r²SCAN predicts that the ScCu6Si2(1 1 2) surface in P4/mmm, #123 has a vacuum work function of 4.7 eV. r²SCAN predicts that the L21 Ni2TiGa(3 3 1) surface (ISPIN = 1) has a vacuum work function of 4.0 eV. r²SCAN predicts that the (100) surface of Co5Ga in C2/m has a vacuum work function of 4.7 eV. r²SCAN gives the Nb5Ge4(0 1 1) surface in Pnma, #62 a vacuum work function of 4.5 eV. r²SCAN predicts that the C15 MgCu2(3 1 1) surface has a vacuum work function of 4.1 eV. r²SCAN predicts that the BaAl4(1 0 1) surface in I4/mmm, #139 has a vacuum work function of 2.4 eV. r²SCAN gives the ZrNiGe(1 0 0) surface in Pnma, #62 (ISPIN = 1) a vacuum work function of 3.7 eV. PBEsol gives the (201) surface of Hf2Nb2C3 in C2/m a vacuum work function of 3.6 eV.